Relaxed structures from a DFT study of V2AlC (P63/mmc); MAX-phase structure, in shear on (0001) along [1-100]

They can include metastable forms, forms that only their symmetry keeps from distorting, and reference structures, such as a clean host or a free molecule. Many lattices were held, and may come from another functional.

The crystal (V2AlC), relaxed in r2SCAN with its shear strain held at 1.4% and its other strains free:
{"group": "C2/m", "cell": {"a": 4.996, "b": 2.885, "c": 13.117, "beta": 90.8}, "sites": [["Al", "4i", 0.1669, 0.5, 0.25], ["C", "2a", 0, 0, 0], ["C", "2c", 0, 0, 0.5], ["V", "4i", 0.1652, 0.5, 0.9143], ["V", "4i", 0.1681, 0.5, 0.5857]]}

The crystal (V2AlC), relaxed in r2SCAN with its shear strain held at 3.5% and its other strains free:
{"group": "C2/m", "cell": {"a": 4.993, "b": 2.885, "c": 13.142, "beta": 92.0}, "sites": [["Al", "4i", 0.1684, 0.5, 0.25], ["C", "2a", 0, 0, 0], ["C", "2c", 0, 0, 0.5], ["V", "4i", 0.163, 0.5, 0.9143], ["V", "4i", 0.1701, 0.5, 0.5857]]}

The crystal (V2AlC), relaxed in r2SCAN with its shear strain held at 7% and its other strains free:
{"group": "C2/m", "cell": {"a": 4.984, "b": 2.886, "c": 13.224, "beta": 93.98}, "sites": [["Al", "4i", 0.1741, 0.5, 0.2499], ["C", "2a", 0, 0, 0], ["C", "2c", 0, 0, 0.5], ["V", "4i", 0.1587, 0.5, 0.9145], ["V", "4i", 0.1736, 0.5, 0.5855]]}

The crystal (V2AlC), relaxed in r2SCAN with its shear strain held at 10.5% and its other strains free:
{"group": "C2/m", "cell": {"a": 4.975, "b": 2.887, "c": 13.35, "beta": 95.92}, "sites": [["Al", "4i", 0.1862, 0.5, 0.2493], ["C", "2a", 0, 0, 0], ["C", "2c", 0, 0, 0.5], ["V", "4i", 0.1531, 0.5, 0.915], ["V", "4i", 0.1785, 0.5, 0.585]]}

The crystal (V2AlC), relaxed in r2SCAN with its shear strain held at 14% and its other strains free:
{"group": "C2/m", "cell": {"a": 4.971, "b": 2.887, "c": 13.503, "beta": 97.81}, "sites": [["Al", "4i", 0.2157, 0.5, 0.7478], ["C", "2a", 0, 0, 0], ["C", "2c", 0, 0, 0.5], ["V", "4i", 0.145, 0.5, 0.4157], ["V", "4i", 0.188, 0.5, 0.0841]]}

The crystal (V2AlC), relaxed in r2SCAN with its shear strain held at 8.75% and its other strains free:
{"group": "C2/m", "cell": {"a": 4.98, "b": 2.887, "c": 13.281, "beta": 94.96}, "sites": [["Al", "4i", 0.1794, 0.5, 0.2496], ["C", "2a", 0, 0, 0], ["C", "2c", 0, 0, 0.5], ["V", "4i", 0.1561, 0.5, 0.9148], ["V", "4i", 0.176, 0.5, 0.5852]]}

The crystal (V2AlC), relaxed in r2SCAN with its shear strain held at 13.13% and its other strains free:
{"group": "C2/m", "cell": {"a": 4.97, "b": 2.888, "c": 13.462, "beta": 97.35}, "sites": [["Al", "4i", 0.2048, 0.5, 0.2484], ["C", "2a", 0, 0, 0], ["C", "2c", 0, 0, 0.5], ["V", "4i", 0.1477, 0.5, 0.9155], ["V", "4i", 0.1846, 0.5, 0.5844]]}

The crystal (V2AlC), relaxed in r2SCAN with its shear strain held at 12.25% and its other strains free:
{"group": "C2/m", "cell": {"a": 4.971, "b": 2.888, "c": 13.422, "beta": 96.87}, "sites": [["Al", "4i", 0.197, 0.5, 0.2488], ["C", "2a", 0, 0, 0], ["C", "2c", 0, 0, 0.5], ["V", "4i", 0.1497, 0.5, 0.9153], ["V", "4i", 0.1822, 0.5, 0.5846]]}

The crystal (V2AlC), relaxed in PBEsol with its shear strain held at 1.4% and its other strains free:
{"group": "C2/m", "cell": {"a": 4.986, "b": 2.879, "c": 13.035, "beta": 90.8}, "sites": [["Al", "4i", 0.1669, 0.5, 0.25], ["C", "2a", 0, 0, 0], ["C", "2c", 0, 0, 0.5], ["V", "4i", 0.1651, 0.5, 0.9148], ["V", "4i", 0.1682, 0.5, 0.5852]]}

The crystal (V2AlC), relaxed in PBEsol with its shear strain held at 3.5% and its other strains free:
{"group": "C2/m", "cell": {"a": 4.983, "b": 2.879, "c": 13.058, "beta": 92.0}, "sites": [["Al", "4i", 0.1685, 0.5, 0.75], ["C", "2a", 0, 0, 0], ["C", "2c", 0, 0, 0.5], ["V", "4i", 0.1625, 0.5, 0.4149], ["V", "4i", 0.1706, 0.5, 0.0851]]}

The crystal (V2AlC), relaxed in PBEsol with its shear strain held at 7% and its other strains free:
{"group": "C2/m", "cell": {"a": 4.975, "b": 2.879, "c": 13.144, "beta": 93.98}, "sites": [["Al", "4i", 0.1744, 0.5, 0.2498], ["C", "2a", 0, 0, 0], ["C", "2c", 0, 0, 0.5], ["V", "4i", 0.1579, 0.5, 0.9152], ["V", "4i", 0.1749, 0.5, 0.5849]]}

The crystal (V2AlC), relaxed in PBEsol with its shear strain held at 10.5% and its other strains free:
{"group": "C2/m", "cell": {"a": 4.966, "b": 2.88, "c": 13.269, "beta": 95.92}, "sites": [["Al", "4i", 0.188, 0.5, 0.7492], ["C", "2a", 0, 0, 0], ["C", "2c", 0, 0, 0.5], ["V", "4i", 0.1522, 0.5, 0.4156], ["V", "4i", 0.1803, 0.5, 0.0843]]}

The crystal (V2AlC), relaxed in PBEsol with its shear strain held at 14% and its other strains free:
{"group": "C2/m", "cell": {"a": 4.966, "b": 2.88, "c": 13.42, "beta": 97.81}, "sites": [["Al", "4i", 0.2218, 0.5, 0.2475], ["C", "2a", 0, 0, 0], ["C", "2c", 0, 0, 0.5], ["V", "4i", 0.1435, 0.5, 0.9164], ["V", "4i", 0.1902, 0.5, 0.5834]]}

The crystal (V2AlC), relaxed in PBEsol with its shear strain held at 8.75% and its other strains free:
{"group": "C2/m", "cell": {"a": 4.971, "b": 2.88, "c": 13.2, "beta": 94.95}, "sites": [["Al", "4i", 0.1804, 0.5, 0.2495], ["C", "2a", 0, 0, 0], ["C", "2c", 0, 0, 0.5], ["V", "4i", 0.1551, 0.5, 0.9154], ["V", "4i", 0.1775, 0.5, 0.5846]]}

The crystal (V2AlC), relaxed in PBEsol with its shear strain held at 12.25% and its other strains free:
{"group": "C2/m", "cell": {"a": 4.963, "b": 2.881, "c": 13.343, "beta": 96.87}, "sites": [["Al", "4i", 0.2, 0.5, 0.2486], ["C", "2a", 0, 0, 0], ["C", "2c", 0, 0, 0.5], ["V", "4i", 0.1485, 0.5, 0.9159], ["V", "4i", 0.1843, 0.5, 0.5839]]}

The crystal (V2AlC), relaxed in PBEsol with its shear strain held at 13.13% and its other strains free:
{"group": "C2/m", "cell": {"a": 4.963, "b": 2.881, "c": 13.381, "beta": 97.35}, "sites": [["Al", "4i", 0.2093, 0.5, 0.2482], ["C", "2a", 0, 0, 0], ["C", "2c", 0, 0, 0.5], ["V", "4i", 0.1463, 0.5, 0.9161], ["V", "4i", 0.1869, 0.5, 0.5837]]}

The crystal (V2AlC), relaxed in PBEsol with its shear strain held at 12.69% and its other strains free:
{"group": "C2/m", "cell": {"a": 4.962, "b": 2.881, "c": 13.362, "beta": 97.11}, "sites": [["Al", "4i", 0.2041, 0.5, 0.2484], ["C", "2a", 0, 0, 0], ["C", "2c", 0, 0, 0.5], ["V", "4i", 0.1475, 0.5, 0.9161], ["V", "4i", 0.1854, 0.5, 0.5838]]}

The crystal (V2AlC), relaxed in PBEsol with its shear strain held at 11.77% and its other strains free:
{"group": "C2/m", "cell": {"a": 4.964, "b": 2.881, "c": 13.321, "beta": 96.61}, "sites": [["Al", "4i", 0.1963, 0.5, 0.2488], ["C", "2a", 0, 0, 0], ["C", "2c", 0, 0, 0.5], ["V", "4i", 0.1496, 0.5, 0.9159], ["V", "4i", 0.1832, 0.5, 0.5841]]}

The crystal (V2AlC), relaxed in RPBE with its shear strain held at 1.4% and its other strains free:
{"group": "C2/m", "cell": {"a": 5.062, "b": 2.923, "c": 13.227, "beta": 90.8}, "sites": [["Al", "4i", 0.1669, 0.5, 0.25], ["C", "2a", 0, 0, 0], ["C", "2c", 0, 0, 0.5], ["V", "4i", 0.1651, 0.5, 0.915], ["V", "4i", 0.1682, 0.5, 0.585]]}

The crystal (V2AlC), relaxed in RPBE with its shear strain held at 3.5% and its other strains free:
{"group": "C2/m", "cell": {"a": 5.059, "b": 2.923, "c": 13.252, "beta": 92.0}, "sites": [["Al", "4i", 0.1684, 0.5, 0.25], ["C", "2a", 0, 0, 0], ["C", "2c", 0, 0, 0.5], ["V", "4i", 0.1627, 0.5, 0.9151], ["V", "4i", 0.1705, 0.5, 0.5849]]}

The crystal (V2AlC), relaxed in RPBE with its shear strain held at 7% and its other strains free:
{"group": "C2/m", "cell": {"a": 5.052, "b": 2.923, "c": 13.338, "beta": 93.98}, "sites": [["Al", "4i", 0.1742, 0.5, 0.2498], ["C", "2a", 0, 0, 0], ["C", "2c", 0, 0, 0.5], ["V", "4i", 0.1581, 0.5, 0.9154], ["V", "4i", 0.1747, 0.5, 0.5846]]}

The crystal (V2AlC), relaxed in RPBE with its shear strain held at 10.5% and its other strains free:
{"group": "C2/m", "cell": {"a": 5.045, "b": 2.924, "c": 13.464, "beta": 95.92}, "sites": [["Al", "4i", 0.1871, 0.5, 0.2492], ["C", "2a", 0, 0, 0], ["C", "2c", 0, 0, 0.5], ["V", "4i", 0.1525, 0.5, 0.9158], ["V", "4i", 0.1801, 0.5, 0.5841]]}

The crystal (V2AlC), relaxed in RPBE with its shear strain held at 14% and its other strains free:
{"group": "C2/m", "cell": {"a": 5.047, "b": 2.921, "c": 13.621, "beta": 97.81}, "sites": [["Al", "4i", 0.2201, 0.5, 0.2476], ["C", "2a", 0, 0, 0], ["C", "2c", 0, 0, 0.5], ["V", "4i", 0.144, 0.5, 0.9166], ["V", "4i", 0.19, 0.5, 0.5831]]}

The crystal (V2AlC), relaxed in RPBE with its shear strain held at 8.75% and its other strains free:
{"group": "C2/m", "cell": {"a": 5.049, "b": 2.924, "c": 13.395, "beta": 94.96}, "sites": [["Al", "4i", 0.1799, 0.5, 0.2496], ["C", "2a", 0, 0, 0], ["C", "2c", 0, 0, 0.5], ["V", "4i", 0.1555, 0.5, 0.9156], ["V", "4i", 0.1773, 0.5, 0.5844]]}

The crystal (V2AlC), relaxed in RPBE with its shear strain held at 13.13% and its other strains free:
{"group": "C2/m", "cell": {"a": 5.044, "b": 2.923, "c": 13.58, "beta": 97.35}, "sites": [["Al", "4i", 0.2079, 0.5, 0.2482], ["C", "2a", 0, 0, 0], ["C", "2c", 0, 0, 0.5], ["V", "4i", 0.1468, 0.5, 0.9164], ["V", "4i", 0.1867, 0.5, 0.5835]]}

The crystal (V2AlC), relaxed in RPBE with its shear strain held at 12.69% and its other strains free:
{"group": "C2/m", "cell": {"a": 5.042, "b": 2.924, "c": 13.56, "beta": 97.11}, "sites": [["Al", "4i", 0.2027, 0.5, 0.2484], ["C", "2a", 0, 0, 0], ["C", "2c", 0, 0, 0.5], ["V", "4i", 0.1479, 0.5, 0.9163], ["V", "4i", 0.1852, 0.5, 0.5836]]}

The crystal (V2AlC), relaxed in RPBE with its shear strain held at 11.77% and its other strains free:
{"group": "C2/m", "cell": {"a": 5.043, "b": 2.924, "c": 13.518, "beta": 96.61}, "sites": [["Al", "4i", 0.1952, 0.5, 0.2488], ["C", "2a", 0, 0, 0], ["C", "2c", 0, 0, 0.5], ["V", "4i", 0.1501, 0.5, 0.9161], ["V", "4i", 0.1829, 0.5, 0.5838]]}

The crystal (V2AlC), relaxed in RPBE with its shear strain held at 12.25% and its other strains free:
{"group": "C2/m", "cell": {"a": 5.043, "b": 2.924, "c": 13.54, "beta": 96.87}, "sites": [["Al", "4i", 0.1992, 0.5, 0.2486], ["C", "2a", 0, 0, 0], ["C", "2c", 0, 0, 0.5], ["V", "4i", 0.1489, 0.5, 0.9162], ["V", "4i", 0.1841, 0.5, 0.5837]]}
